r2SCAN predicts that HfTa2N [P4/nmm] has an interband ε2 at 0.5 eV of 59, an interband ε2 at 0.75 eV of 47, an interband ε2 at 1 eV of 39, an interband ε2 at 1.25 eV of 45, an interband ε2 at 1.5 eV of 31 and an interband ε2 at 2 eV of 13. r²SCAN+U shifted to the HSE06 gap predicts that Li4CrOsO6 [C2] has a photon energy at which the direct absorption coefficient reaches 1 μm⁻¹ of 2.94 eV, a calculated offset of the absorption onset above the band gap of 0.09 eV, a photon energy at which the direct absorption coefficient reaches 10 μm⁻¹ of 3.24 eV, a direct contribution to the absorption coefficient at 589 nm of 0.00 per μm and a theoretical maximum power conversion efficiency of a 0.5 μm thick solar cell from direct absorption of 5.1 %. r2SCAN predicts that LaFeAl4 [Pmma] has a shortest Fe–Al distance of 2.33 angstrom and a shortest La–Fe distance of 3.05 angstrom. r2SCAN predicts that Ni4GaSb12 [Im-3] has a shortest Ni–Sb distance of 2.58 angstrom and a shortest Ga–Sb distance of 3.42 angstrom.